Relaxed structures from a DFT study of these cases:
- an O vacancy with added N near the interface of monoclinic HfO2(001) on amorphous SiO2
- an O vacancy near the interface of monoclinic HfO2(001) on amorphous SiO2

They can include metastable forms and reference structures, such as a clean host or a free molecule. Learned potentials proposed many of the starting structures, and made any amorphous part.

A periodic cell (Hf50NO177Si39, charge +1), relaxed in HSE06:
267
Lattice="11.4649 0 0 0.1224 11.5557 0 0 0 26.6217" pbc="T T T"
O 10.511 1.831 0.121
O 0.54 4.084 0.062
O 2.893 8.652 0.095
O 7.967 8.839 0.121
O 3.475 11.338 0.114
O 1.198 6.746 0.221
O 6.189 4.166 0.339
O 2.804 2.311 0.532
O 9.645 5.305 0.523
O 0.608 9.317 0.521
O 7.47 0.288 0.601
O 5.475 7.07 0.735
Hf 5.713 11.416 0.696
Hf 3.575 6.797 0.94
Hf 10.021 9.016 0.982
Hf 0.802 2.236 1.226
Hf 7.793 4.486 1.274
Hf 9.137 0.78 1.408
Hf 4.748 3.203 1.399
Hf 0.146 5.591 1.581
Hf 2.428 10.105 1.556
Hf 6.847 8.002 1.685
O 1.217 0.319 1.796
O 8.334 2.679 1.847
O 3.659 4.925 1.786
O 10.649 7.354 2.022
O 5.938 9.771 1.965
O 5.488 1.461 2.381
O 10.146 10.695 2.418
O 7.762 6.178 2.477
O 0.93 3.783 2.551
O 3.311 8.367 2.575
O 8.639 8.669 2.746
O 10.84 1.747 2.75
O 1.693 6.271 2.832
O 3.884 10.959 2.8
O 6.336 4.024 2.858
O 3.557 2.856 3.234
O 10.326 5.103 3.219
O 8.113 0.519 3.273
O 1.263 9.734 3.273
O 5.878 7.562 3.479
Hf 7.169 2.282 3.696
Hf 2.646 4.622 3.694
Hf 9.513 6.963 3.714
Hf 0.354 11.552 3.652
Hf 4.865 9.345 3.764
Hf 3.989 1.059 4.035
Hf 1.795 7.934 4.12
Hf 8.682 10.296 4.128
Hf 10.877 3.356 4.153
Hf 6.345 5.699 4.187
O 1.96 0.78 4.426
O 8.877 3.013 4.536
O 4.355 5.371 4.52
O 11.259 7.529 4.577
O 6.691 9.905 4.62
O 5.877 1.324 5.055
O 1.324 3.634 5.107
O 8.234 5.914 5.128
O 10.554 10.55 5.057
O 3.659 8.251 5.167
O 11.18 1.471 5.341
O 6.624 3.787 5.419
O 2.096 6.066 5.424
O 8.994 8.353 5.393
O 4.41 10.726 5.367
O 3.617 2.058 5.911
O 1.381 8.982 5.909
O 8.298 11.391 5.908
O 10.516 4.396 5.954
O 5.981 6.677 6.07
Hf 1.618 1.742 6.28
Hf 8.504 4.053 6.35
Hf 10.89 8.585 6.332
Hf 6.308 10.995 6.335
Hf 3.95 6.339 6.372
Hf 9.931 0.442 6.7
Hf 5.337 2.758 6.731
Hf 3.117 9.664 6.732
Hf 0.796 5.05 6.784
Hf 7.751 7.323 6.837
O 2.158 11.444 7.055
O 9.011 2.26 7.171
O 4.402 4.537 7.179
O 11.376 6.838 7.26
N 7.021 9.259 7.41
O 10.888 10.261 7.644
O 6.232 1.06 7.702
O 1.673 3.353 7.723
O 8.586 5.649 7.797
O 4.015 7.954 7.76
O 0.139 1.284 7.95
O 7.038 3.615 8.022
O 9.443 8.139 8.033
O 4.762 10.504 7.954
O 2.47 5.908 8.058
O 8.936 0.13 8.533
O 4.276 2.403 8.548
O 2.014 9.274 8.507
O 11.161 4.679 8.624
O 6.67 7.014 8.756
O 7.351 9.661 8.802
Hf 7.94 1.863 8.914
Hf 1.121 11.108 8.872
Hf 3.315 4.183 8.987
Hf 5.54 8.708 8.953
Hf 10.249 6.476 9.073
Hf 4.72 0.588 9.294
Hf 9.464 9.822 9.252
Hf 0.164 2.871 9.384
Hf 7.08 5.174 9.47
Hf 2.442 7.525 9.469
O 2.738 0.193 9.706
O 9.647 2.417 9.917
O 5.081 4.845 9.901
O 0.523 7.076 9.966
O 11.27 10.125 10.19
O 6.602 0.799 10.303
O 2.017 3.135 10.322
O 8.948 5.388 10.438
O 4.365 7.69 10.417
O 0.469 0.959 10.535
O 5.267 10.144 10.541
O 7.344 3.262 10.558
O 2.814 5.556 10.657
O 9.691 7.924 10.689
O 8.889 10.837 11.026
O 4.332 1.594 11.085
O 2.106 8.84 11.127
O 11.244 3.857 11.266
Hf 2.314 1.164 11.544
O 6.685 6.028 11.545
Hf 9.217 3.617 11.616
Hf 4.679 5.87 11.665
Hf 0.098 8.252 11.725
Hf 6.997 10.55 11.693
Hf 6.123 2.211 11.824
Hf 10.691 11.519 11.781
O 7.369 8.685 11.935
Hf 3.861 9.417 11.915
Hf 1.542 4.559 12.054
Hf 8.387 7.013 12.287
O 3.093 11.116 12.374
O 4.977 3.823 12.533
O 1.445 6.872 12.581
O 10.909 9.843 12.685
O 9.613 1.621 12.807
O 7.213 0.664 12.93
O 2.52 2.848 12.866
O 3.985 7.692 13.031
O 0.675 0.595 13.075
O 7.607 3.061 13.077
O 9.304 4.961 13.098
O 10.457 7.067 13.13
O 5.494 10.472 13.163
O 3.254 5.376 13.296
O 4.755 1.556 13.626
Si 3.967 3.053 13.58
O 0.435 4.775 13.648
Si 2.683 6.87 13.613
Si 8.249 1.708 13.697
Si 10.559 5.596 13.926
O 8.014 7.099 14.249
O 1.55 9.797 14.233
Si 5.011 0.026 14.297
Si 0.804 11.271 14.427
O 10.77 11.05 15.044
O 3.857 3.479 15.083
O 2.252 7.403 15.078
O 3.917 10.97 15.112
O 8.188 1.683 15.313
O 6.115 0.27 15.429
O 10.385 5.419 15.52
Si 1.542 8.794 15.525
O 8.899 9.197 15.533
O 1.52 0.423 15.636
Si 8.175 7.739 15.712
O 11.451 8.649 15.904
Si 10.309 9.811 15.998
Si 6.869 1.406 16.28
Si 2.852 11.119 16.302
O 6.719 7.898 16.368
O 5.985 2.765 16.452
Si 4.581 3.593 16.513
O 2.345 9.613 16.679
O 4.733 5.175 16.762
O 8.986 6.939 16.894
Si 10.212 5.899 17.053
O 3.518 2.98 17.544
O 10.217 10.34 17.5
O 3.358 0.333 17.554
O 0.098 6.623 17.568
O 4.542 7.729 17.631
O 7.172 0.797 17.738
Si 6.054 8.328 17.763
Si 4.156 6.174 17.911
O 6.299 9.911 17.878
O 2.574 6.029 18.078
O 9.968 4.728 18.186
Si 3.046 1.696 18.383
O 1.473 1.722 18.697
Si 7.007 11.082 18.74
Si 1.165 6.397 18.756
O 6.632 7.678 19.143
Si 10.045 10.594 19.074
O 4.92 5.683 19.244
O 10.714 0.387 19.445
O 8.449 10.687 19.375
Si 10.674 4.401 19.648
O 1.316 7.729 19.635
O 3.954 1.71 19.696
O 0.623 5.19 19.679
Si 0.351 1.488 19.845
O 10.977 2.853 19.948
O 10.735 9.392 19.915
O 5.926 11.373 19.899
Si 6.107 6.434 20.032
O 7.338 5.444 20.298
Si 0.712 8.931 20.501
O 1.796 10.144 20.462
Si 4.796 0.784 20.704
O 9.764 4.886 20.893
O 1.151 1.022 21.198
O 5.811 1.726 21.518
Si 8.3 5.023 21.525
O 5.447 6.835 21.466
O 3.647 0.007 21.576
Si 2.164 11.259 21.591
O 5.222 4.209 21.998
O 7.741 3.601 22.129
O 0.536 8.49 22.054
Si 6.244 3.009 22.371
Si 5.032 5.718 22.562
O 8.277 6.206 22.655
O 1.679 10.63 23.027
O 3.543 5.832 23.114
Si 0.735 9.338 23.414
O 6.001 5.869 23.847
O 6.075 2.48 23.903
Si 7.404 6.623 23.97
O 10.761 9.793 23.973
O 10.158 0.69 24.348
O 7.139 8.184 24.255
O 11.242 2.981 24.431
O 1.73 4.65 24.374
O 8.277 10.434 24.525
O 3.551 1.437 24.605
Si 3.233 5.167 24.563
O 1.344 8.422 24.6
O 10.739 5.504 24.765
Si 9.811 10.765 24.818
Si 4.83 2.435 24.908
O 4.168 3.895 24.949
Si 0.347 4.352 25.071
Si 11.11 1.609 25.222
O 8.173 6.037 25.274
Si 7.288 9.413 25.31
O 1.151 1.093 25.704
O 3.454 6.21 25.719
Si 9.701 6.215 25.769
O 5.953 10.175 25.763
Si 2.791 1.107 25.997
O 10.167 7.715 26.028
Si 1.393 8.224 26.195
O 5.231 1.839 26.384
O 9.982 10.764 26.438

A periodic cell (Hf50NO177Si39, charge +1, net moment 2 μB), relaxed in HSE06:
267
Lattice="11.4649 0 0 0.1224 11.5557 0 0 0 26.6217" pbc="T T T"
O 10.49 1.847 0.105
O 0.527 4.093 0.051
O 2.88 8.661 0.087
O 7.949 8.855 0.113
O 3.447 11.34 0.094
O 1.192 6.749 0.224
O 6.147 4.169 0.311
O 2.779 2.313 0.515
O 9.638 5.308 0.533
O 0.59 9.318 0.511
O 7.45 0.29 0.601
O 5.477 7.048 0.734
Hf 5.687 11.424 0.662
Hf 3.57 6.806 0.918
Hf 10.002 9.027 0.968
Hf 0.779 2.246 1.214
Hf 7.752 4.51 1.24
Hf 9.12 0.798 1.391
Hf 4.708 3.213 1.373
Hf 2.399 10.114 1.545
Hf 0.133 5.596 1.578
Hf 6.828 8.017 1.677
O 1.188 0.327 1.784
O 8.304 2.705 1.816
O 3.619 4.941 1.769
O 5.871 9.762 1.909
O 10.631 7.364 2.011
O 5.457 1.479 2.354
O 10.122 10.709 2.405
O 0.91 3.788 2.542
O 7.746 6.186 2.471
O 3.281 8.371 2.568
O 10.816 1.759 2.739
O 8.62 8.681 2.732
O 6.305 4.047 2.827
O 1.654 6.281 2.849
O 3.85 10.978 2.777
O 3.527 2.878 3.212
O 10.325 5.121 3.232
O 8.111 0.554 3.263
O 1.245 9.751 3.276
O 5.87 7.588 3.479
Hf 0.205 0.011 3.648
Hf 7.15 2.314 3.655
Hf 2.619 4.643 3.695
Hf 9.504 6.973 3.699
Hf 4.827 9.364 3.737
Hf 3.944 1.083 4.001
Hf 1.769 7.947 4.127
Hf 8.661 10.317 4.095
Hf 10.868 3.36 4.151
Hf 6.317 5.709 4.169
O 1.928 0.809 4.408
O 8.861 3.021 4.512
O 4.331 5.393 4.505
O 6.646 10.015 4.501
O 11.229 7.571 4.572
O 5.848 1.353 5.009
O 1.308 3.649 5.104
O 8.232 5.901 5.123
O 10.527 10.553 5.051
O 3.65 8.268 5.167
O 11.155 1.466 5.341
O 4.354 10.76 5.336
O 6.608 3.793 5.391
O 2.076 6.09 5.431
O 8.952 8.359 5.39
O 3.599 2.068 5.895
O 1.371 8.98 5.929
O 8.265 11.36 5.9
O 10.502 4.376 5.964
O 5.977 6.65 6.05
Hf 6.234 11.145 6.226
Hf 1.598 1.746 6.284
Hf 8.494 4.011 6.341
Hf 10.861 8.614 6.345
Hf 3.933 6.375 6.378
Hf 9.909 0.413 6.712
Hf 5.301 2.809 6.725
Hf 3.114 9.661 6.745
Hf 0.775 5.066 6.792
Hf 7.785 7.212 6.788
N 6.917 9.219 6.968
O 2.17 11.454 7.054
O 8.98 2.225 7.15
O 4.38 4.57 7.173
O 11.313 6.854 7.249
O 10.877 10.267 7.647
O 6.19 1.105 7.658
O 1.654 3.36 7.715
O 8.601 5.601 7.795
O 4.04 7.966 7.773
O 0.112 1.28 7.947
O 4.897 10.46 7.907
O 7.021 3.623 8.004
O 9.347 8.167 8.037
O 2.451 5.93 8.054
O 8.823 0.072 8.511
O 4.258 2.434 8.54
O 2.032 9.294 8.514
O 11.169 4.706 8.633
O 6.673 7.029 8.667
Hf 7.915 1.865 8.912
Hf 1.091 11.108 8.878
Hf 3.309 4.212 8.993
Hf 5.606 8.737 9.041
Hf 10.237 6.497 9.092
Hf 4.697 0.6 9.282
Hf 0.157 2.886 9.381
Hf 9.38 9.819 9.352
Hf 7.089 5.186 9.467
Hf 2.467 7.545 9.479
O 7.362 9.545 9.642
O 2.718 0.228 9.669
O 9.637 2.426 9.876
O 5.088 4.875 9.885
O 0.529 7.091 9.944
O 6.578 0.826 10.248
O 11.257 10.128 10.197
O 2.016 3.17 10.312
O 8.956 5.372 10.417
O 4.423 7.719 10.414
O 0.471 0.978 10.54
O 7.336 3.275 10.54
O 5.116 10.202 10.533
O 2.833 5.591 10.659
O 9.696 7.907 10.729
O 4.318 1.608 11.056
O 2.111 8.818 11.131
O 8.959 10.922 11.12
O 11.247 3.852 11.261
Hf 2.316 1.198 11.531
O 6.704 6.087 11.523
Hf 9.216 3.606 11.605
Hf 7.048 10.453 11.587
Hf 4.702 5.874 11.673
Hf 0.108 8.232 11.738
Hf 6.125 2.18 11.805
Hf 10.748 11.519 11.826
Hf 3.845 9.456 11.949
Hf 1.543 4.574 12.056
O 7.479 8.723 12.293
Hf 8.405 7.009 12.387
O 3.032 11.139 12.36
O 5 3.837 12.507
O 1.457 6.846 12.59
O 10.99 9.823 12.706
O 9.628 1.634 12.79
O 7.207 0.651 12.868
O 2.538 2.868 12.851
O 7.606 3.048 13.047
O 4.001 7.667 13.008
O 0.69 0.63 13.131
O 9.33 4.929 13.098
O 5.467 10.492 13.092
O 10.477 7.046 13.172
O 3.271 5.359 13.299
O 4.778 1.577 13.592
Si 3.988 3.078 13.562
Si 2.707 6.856 13.613
Si 8.245 1.683 13.652
O 0.45 4.751 13.661
Si 10.569 5.562 13.952
Si 5.038 0.034 14.247
O 1.597 9.803 14.258
O 8.07 6.95 14.354
Si 0.831 11.271 14.459
O 3.883 3.477 15.073
O 2.295 7.397 15.078
O 3.932 11.018 15.078
O 10.792 11.019 15.052
O 8.2 1.663 15.27
O 6.14 0.251 15.388
O 10.394 5.369 15.546
Si 1.604 8.793 15.543
O 8.961 9.118 15.549
O 1.53 0.405 15.69
Si 8.228 7.671 15.774
O 11.523 8.644 15.953
Si 10.349 9.778 16.012
Si 6.891 1.384 16.245
Si 2.902 11.12 16.303
O 6.005 2.741 16.433
O 6.769 7.862 16.412
Si 4.608 3.577 16.503
O 2.44 9.599 16.68
O 4.766 5.157 16.764
O 9.037 6.898 16.973
Si 10.254 5.846 17.085
O 3.544 2.969 17.537
O 10.232 10.331 17.504
O 3.412 0.328 17.558
O 0.161 6.553 17.565
O 7.201 0.776 17.704
O 4.578 7.706 17.652
Si 6.085 8.317 17.786
Si 4.205 6.147 17.926
O 6.319 9.902 17.875
O 2.627 5.994 18.127
O 10.011 4.686 18.229
Si 3.078 1.687 18.383
O 1.503 1.702 18.698
Si 7.033 11.079 18.724
Si 1.207 6.364 18.776
Si 10.066 10.589 19.076
O 4.992 5.655 19.244
O 6.663 7.691 19.177
O 8.47 10.69 19.375
O 10.742 0.377 19.451
O 1.331 7.716 19.631
O 3.974 1.713 19.705
Si 10.715 4.38 19.693
O 0.658 5.179 19.723
Si 0.388 1.467 19.854
O 10.753 9.385 19.916
O 5.953 11.381 19.881
O 11.024 2.834 19.992
Si 6.151 6.431 20.047
O 7.39 5.456 20.326
Si 0.73 8.917 20.497
O 1.823 10.122 20.462
Si 4.822 0.777 20.698
O 9.801 4.861 20.94
O 1.189 0.999 21.204
O 5.836 1.713 21.522
O 5.466 6.827 21.472
Si 8.333 5.011 21.558
Si 2.2 11.235 21.59
O 3.805 11.539 21.569
O 5.232 4.2 21.985
O 7.753 3.592 22.149
O 0.544 8.481 22.051
Si 6.252 3.003 22.369
Si 5.036 5.706 22.553
O 8.297 6.184 22.7
O 1.712 10.608 23.026
O 3.541 5.825 23.091
Si 0.745 9.332 23.406
O 6.057 2.486 23.903
O 5.993 5.849 23.851
Si 7.391 6.606 23.989
O 10.778 9.81 23.964
O 10.135 0.702 24.334
O 7.126 8.171 24.259
O 11.235 2.99 24.416
O 1.703 4.689 24.361
Si 3.216 5.18 24.544
O 8.281 10.419 24.501
O 3.523 1.44 24.585
O 1.333 8.406 24.596
O 10.705 5.504 24.763
Si 9.809 10.77 24.801
Si 4.801 2.44 24.89
O 4.131 3.895 24.939
Si 0.329 4.364 25.061
Si 11.091 1.62 25.206
O 8.139 6.03 25.316
Si 7.28 9.416 25.292
O 1.126 1.093 25.69
O 3.45 6.228 25.695
O 5.947 10.194 25.725
Si 9.68 6.215 25.778
Si 2.764 1.11 25.978
O 10.144 7.718 26.022
Si 1.382 8.225 26.19
O 5.2 1.839 26.365
O 9.97 10.774 26.424

A periodic cell (Hf50NO177Si39, net moment 1 μB), relaxed in HSE06:
267
Lattice="11.4649 0 0 0.1224 11.5557 0 0 0 26.6217" pbc="T T T"
O 10.498 1.839 0.111
O 0.529 4.088 0.057
O 2.879 8.653 0.091
O 7.942 8.845 0.106
O 3.453 11.333 0.092
O 1.182 6.743 0.215
O 6.161 4.16 0.313
O 2.783 2.308 0.516
O 9.637 5.306 0.527
O 0.59 9.316 0.514
O 7.456 0.27 0.618
Hf 5.689 11.415 0.677
O 5.46 7.027 0.755
Hf 3.551 6.794 0.948
Hf 9.999 9.024 0.976
Hf 0.785 2.24 1.226
Hf 7.76 4.499 1.254
Hf 9.123 0.797 1.409
Hf 4.727 3.204 1.391
Hf 0.133 5.594 1.589
Hf 2.406 10.108 1.552
Hf 6.822 8.004 1.678
O 1.194 0.323 1.781
O 8.314 2.696 1.818
O 3.623 4.917 1.764
O 5.851 9.74 1.883
O 10.632 7.362 2.008
O 5.469 1.462 2.359
O 10.128 10.7 2.403
O 0.913 3.784 2.546
O 7.747 6.178 2.469
O 3.286 8.366 2.566
O 10.823 1.754 2.742
O 8.617 8.678 2.719
O 6.307 4.032 2.831
O 1.679 6.277 2.827
O 3.856 10.974 2.78
O 3.543 2.867 3.225
O 10.328 5.12 3.23
O 8.14 0.564 3.28
O 1.25 9.746 3.272
O 5.888 7.592 3.49
Hf 0.213 0.007 3.656
Hf 7.151 2.303 3.685
Hf 2.625 4.63 3.7
Hf 9.5 6.976 3.71
Hf 4.836 9.362 3.744
Hf 3.965 1.068 4.026
Hf 1.775 7.941 4.133
Hf 8.661 10.308 4.105
Hf 10.863 3.359 4.16
Hf 6.322 5.703 4.18
O 1.935 0.803 4.409
O 6.646 10.057 4.45
O 8.86 3.036 4.515
O 4.33 5.396 4.491
O 11.241 7.552 4.566
O 5.855 1.35 5.026
O 10.542 10.56 5.05
O 1.31 3.647 5.103
O 8.227 5.919 5.119
O 3.649 8.264 5.162
O 11.156 1.472 5.34
O 4.371 10.74 5.342
O 6.61 3.795 5.395
O 2.076 6.083 5.42
O 8.976 8.368 5.361
O 3.595 2.056 5.903
O 1.366 8.977 5.918
O 8.276 11.331 5.915
O 10.504 4.382 5.964
O 5.965 6.631 6.052
Hf 1.595 1.744 6.286
Hf 10.861 8.617 6.337
Hf 6.267 11.025 6.279
Hf 8.489 4.044 6.354
Hf 3.933 6.369 6.381
Hf 9.906 0.42 6.713
Hf 5.315 2.773 6.723
Hf 3.111 9.667 6.749
Hf 0.778 5.069 6.794
Hf 7.742 7.298 6.798
O 2.127 11.449 7.04
O 8.975 2.235 7.143
N 6.763 9.136 7.103
O 4.375 4.55 7.154
O 11.315 6.856 7.242
O 10.874 10.273 7.647
O 6.206 1.069 7.661
O 1.652 3.357 7.715
O 8.598 5.62 7.797
O 4.011 7.966 7.767
O 4.756 10.535 7.93
O 0.103 1.29 7.952
O 7.019 3.619 8.001
O 2.453 5.922 8.044
O 9.353 8.183 8.032
O 8.83 0.081 8.518
O 4.271 2.432 8.538
O 2.008 9.299 8.508
O 11.168 4.708 8.631
O 6.668 7.002 8.704
Hf 7.911 1.867 8.908
Hf 1.087 11.111 8.876
Hf 3.318 4.207 8.982
Hf 5.662 8.787 8.951
Hf 10.232 6.503 9.079
Hf 4.694 0.596 9.284
Hf 0.158 2.889 9.38
Hf 9.386 9.827 9.351
Hf 7.096 5.191 9.458
Hf 2.484 7.553 9.463
O 2.7 0.255 9.67
O 7.391 9.546 9.687
O 9.636 2.438 9.874
O 5.089 4.872 9.88
O 0.528 7.098 9.931
O 11.258 10.13 10.204
O 6.581 0.835 10.253
O 2.018 3.171 10.311
O 8.961 5.38 10.426
O 4.408 7.715 10.406
O 7.34 3.276 10.543
O 5.136 10.217 10.516
O 0.46 0.986 10.55
O 2.824 5.588 10.642
O 9.694 7.912 10.726
O 4.313 1.614 11.071
O 2.106 8.831 11.114
O 8.966 10.94 11.13
O 11.25 3.859 11.264
Hf 2.315 1.2 11.531
O 6.706 6.096 11.532
Hf 9.217 3.614 11.6
Hf 4.7 5.911 11.637
Hf 7.055 10.454 11.59
Hf 0.113 8.242 11.716
Hf 6.124 2.19 11.8
Hf 10.75 11.523 11.832
Hf 3.852 9.455 11.906
Hf 1.551 4.581 12.04
O 7.505 8.738 12.331
O 3.025 11.132 12.349
Hf 8.408 7.015 12.376
O 5.003 3.842 12.502
O 1.458 6.866 12.579
O 11.004 9.828 12.712
O 9.629 1.637 12.8
O 7.201 0.658 12.877
O 2.536 2.878 12.853
O 7.607 3.057 13.05
O 3.999 7.701 13.012
O 0.688 0.641 13.149
O 9.342 4.926 13.103
O 5.46 10.495 13.087
O 10.479 7.053 13.168
O 3.28 5.382 13.278
Si 3.991 3.088 13.55
O 4.773 1.583 13.605
Si 8.241 1.69 13.649
Si 2.71 6.874 13.597
O 0.468 4.769 13.659
Si 10.581 5.571 13.941
Si 5.03 0.036 14.237
O 1.595 9.81 14.27
O 8.072 6.937 14.357
Si 0.823 11.272 14.465
O 3.885 3.5 15.062
O 2.292 7.395 15.073
O 3.924 11.027 15.079
O 10.785 11.015 15.063
O 8.193 1.666 15.271
O 6.131 0.241 15.388
O 10.409 5.376 15.542
Si 1.605 8.789 15.54
O 8.959 9.108 15.563
O 1.516 0.399 15.709
Si 8.225 7.659 15.77
O 11.524 8.639 15.959
Si 10.349 9.769 16.014
Si 6.884 1.377 16.236
Si 2.896 11.113 16.302
O 5.994 2.731 16.437
O 6.768 7.854 16.416
Si 4.601 3.574 16.493
O 2.443 9.59 16.683
O 4.767 5.15 16.78
O 9.028 6.885 16.977
Si 10.253 5.842 17.077
O 3.528 2.961 17.52
O 10.233 10.32 17.51
O 3.405 0.316 17.565
O 0.15 6.559 17.576
O 7.199 0.771 17.698
O 4.574 7.702 17.655
Si 6.082 8.31 17.786
Si 4.197 6.144 17.929
O 6.315 9.896 17.881
O 2.619 5.992 18.126
O 10.016 4.676 18.22
Si 3.072 1.683 18.374
O 1.499 1.701 18.699
Si 7.03 11.078 18.719
Si 1.2 6.365 18.778
Si 10.063 10.584 19.077
O 6.654 7.687 19.182
O 4.972 5.658 19.258
O 8.467 10.688 19.375
O 10.737 0.375 19.453
O 1.33 7.714 19.635
O 3.972 1.72 19.695
Si 10.711 4.377 19.687
O 0.653 5.178 19.726
Si 0.384 1.465 19.853
O 10.751 9.385 19.926
O 5.952 11.387 19.877
O 11.021 2.832 19.993
Si 6.138 6.429 20.053
O 7.376 5.448 20.321
Si 0.729 8.917 20.501
O 1.821 10.123 20.459
Si 4.82 0.785 20.69
O 9.79 4.86 20.928
O 1.186 0.998 21.203
O 5.831 1.722 21.515
O 5.462 6.828 21.48
Si 8.324 5.013 21.552
Si 2.199 11.236 21.588
O 3.803 11.544 21.56
O 5.226 4.203 21.992
O 7.748 3.595 22.149
O 0.551 8.479 22.054
Si 6.246 3.006 22.375
Si 5.033 5.708 22.566
O 8.292 6.194 22.684
O 1.718 10.606 23.023
O 3.541 5.832 23.107
Si 0.749 9.332 23.411
O 6.058 2.479 23.903
O 6.001 5.849 23.853
Si 7.396 6.615 23.985
O 10.779 9.814 23.952
O 7.122 8.177 24.249
O 10.139 0.701 24.337
O 11.236 2.986 24.423
O 1.709 4.676 24.365
O 8.285 10.416 24.495
O 3.529 1.44 24.59
Si 3.217 5.179 24.561
O 1.335 8.409 24.599
O 10.714 5.502 24.762
Si 9.811 10.767 24.803
Si 4.806 2.438 24.9
O 4.143 3.897 24.931
Si 0.333 4.359 25.07
Si 11.096 1.614 25.214
O 8.151 6.035 25.299
Si 7.279 9.42 25.293
O 1.133 1.083 25.681
O 3.445 6.222 25.711
O 5.95 10.206 25.713
Si 9.687 6.217 25.777
Si 2.768 1.105 25.984
O 10.146 7.722 26.014
Si 1.381 8.222 26.196
O 5.208 1.837 26.37
O 9.974 10.765 26.42
